In/Pd(111) (single adatom) was studied in DFT-PBEsol (remark: the same calculation in r2SCAN+rVV10 missed its lab check on barriers), where its lowest hopping diffusion barrier equals 0.104 eV.

Within HSE06 on r²SCAN geometries, an O atom (neighbours In at 2.12 Å (which has 6 O), In at 2.17 Å (5 O), In at 2.17 Å (5 O), In at 2.43 Å (6 O); 3.64 Å from the defect) at an O vacancy holding one H (charge +1; as H on metal; the missing O was bonded to 3 In; nearest metals In at 1.9 Å, In at 2.0 Å, In at 2.1 Å, Zn at 3.5 Å and In at 3.5 Å) in amorphous ternary oxide containing indium and zinc in a mole ratio of 5 to 1 (remark: such values missed their lab check; a learned potential made the glass) is found to have a ¹⁷O quadrupole coupling C_Q (eQV_zz/h) of 3.19 MHz and a quadrupolar asymmetry parameter ηQ of 0.66.